DFT results

Within sX-LDA, HNiOF (space group R3m) (parallel spin configuration) is found to have a theoretical E_gap of 5.81 eV. chalcopyrite zinc silicon diarsenide (uniaxially strained by +1.2% along [001]) was studied in mBJ, where its theoretical minimum vertical band gap equals 1.919 eV. In the lab, unstrained ZnSiAs2 (chalcopyrite, I-42d) shows a smallest direct gap of 2.13 eV (298 K). Within DFT (PBEsol), MoCo4Pt (space group F-43m) is found to have a second-order elastic constant C44 of 130.4 GPa, a maximum atom-resolved spin moment of 0.768 μ_B, an E_MCA (positive: easy axis, negative: easy plane) of 0.000 meV atom⁻¹, a magnetocrystalline anisotropy constant K (K > 0 for an easy axis) of 0.000 MJ/m³, an orbital moment m_orb of the most strongly magnetic element of 0.034 μ_B and an isotropic Poisson ratio (VRH) of 0.289. Within EV93, Hg2SnSiAs4 (space group Fmm2) is found to have an electronic DOS in a window of about ±0.4 eV centered on the Fermi energy of 0.132 states/eV per atom. C8H24N6NiO4 (space group P-1) was studied in r2SCAN+rVV10 (remark: doubtful), where its harmonic mean of the directional hole effective masses equals 3.501 mₑ. La2LuSn2 (space group Immm) was studied in DFT (r2SCAN), where its ΔHf equals -0.78 eV per atom. Ga3AlPBi3 (space group Pmm2) was studied in hybrid DFT (HSE06), where its mean atomic volume equals 28.7 A^3/atom. Ga4AlInN6 (space group Cmmm) (+1.6% uniaxial strain along [001]) was studied in hybrid DFT (HSE06), where its theoretical minimum vertical band gap equals 2.713 eV, its E_strain equals 1.897 meV atom⁻¹ and its uniaxial stress (tension positive) equals 3.698 GPa. Li4Ag3 (space group I4/mmm) was studied in DFT (r2SCAN), where its ΔHf equals -0.16 eV per atom. Within DFT (r2SCAN), Sr2PI (space group R-3m) (in the Sr2AsI lattice) is found to have a polycrystalline shear modulus in the Voigt-Reuss-Hill approximation of 18.05 GPa, an aggregate Young's modulus Y (VRH) of 44.07 GPa, a second-order elastic constant C11 of 57.76 GPa, a second-order elastic constant C12 of 13.68 GPa and a second-order elastic constant C13 of 13.62 GPa. rhombohedral BiAlO3 (ε_biax = +2% in the (10-10) plane, all other strains zero) was studied in hybrid DFT (HSE06), where its ⟨dNN⟩ equals 1.943 Å, its shortest bond length from Bi to its first coordination sphere equals 2.228 Å and its longest Bi–X distance (X = first-shell neighbor) equals 2.661 Å. PtZrSe3Te (space group Pm) was studied in r2SCAN+rVV10, where its electronic DOS in a window of about ±0.2 eV centered on the Fermi energy equals 0.123 states/eV per atom. Within DFT (r2SCAN), TaNi4Al5 (space group P4/mmm) is found to have a ΔHf of -0.62 eV per atom. Within DFT (PBEsol), Mg2Sc2Au (space group I4/mmm) is found to have an electronic DOS in a window of about ±0.2 eV centered on the Fermi energy of 0.977 states/eV per atom, a polycrystalline shear modulus in the Voigt-Reuss-Hill approximation of 33.47 GPa, an aggregate Young's modulus Y (VRH) of 84.65 GPa, a second-order elastic constant C11 of 92.24 GPa, a second-order elastic constant C12 of 46.80 GPa and a second-order elastic constant C13 of 47.34 GPa. A sheet of TiSn2Se6 (+2% biaxial strain in its plane) was studied in DFT (PBEsol), where its electronic DOS in a window of about ±0.2 eV centered on the Fermi energy equals 0.239 states/eV per atom, its E_strain equals 7.104 meV atom⁻¹ and its average in-plane stress (tensile positive) equals 1.373 N/m. Within DFT (r2SCAN), In3S4 (space group Fd-3m) (+1% biaxial strain in the (001) plane) (remark: doubtful) is found to have an E_strain of 0.786 meV atom⁻¹. Within r2SCAN+D3(BJ), SrHOBr (space group P63mc) is found to have a theoretical minimum vertical band gap of 5.066 eV. Within PBEsol+DMFT, Mn4FeAl2O (space group P-3m1) is found to have a largest long-lived d-shell local moment in the paramagnetic state of 3.139 μ_B and a largest instantaneous d-shell moment m_inst of 3.432 μ_B. Within hybrid DFT (HSE06), BaEr2CoO5 (space group Immm) (remark: doubtful) is found to have a theoretical E_gap of 2.05 eV. Within rVV10, C16H6Cl2N4 (space group P21/c) is found to have a theoretical minimum vertical band gap of 1.604 eV. BaSrPdAg3Ga4 (space group I212121) (uniaxially strained by +1.5% along [001]) was studied in DFT (PBEsol), where its mean atomic volume equals 21.5 A^3/atom. MgAg2SnSe4 (space group I-42m) (biaxial ε∥ = -1.5%, (110) plane) was studied in hybrid DFT (HSE06), where its theoretical minimum vertical band gap equals 1.045 eV, its E_strain equals 2.906 meV atom⁻¹ and its avg. in-plane stress (+ = tension) equals -1.107 GPa. Na2ScInCl6 (space group R3) (R3 order with 100% unlike pairs) was studied in DFT (PBEsol), where its mean atomic volume equals 26.5 A^3/atom. Within vdW-DF-cx, Cu2ZnTiSe4 (space group I-42m) (remark: without LO-TO splitting) is found to have an ω_max(Γ) of 316 cm⁻¹.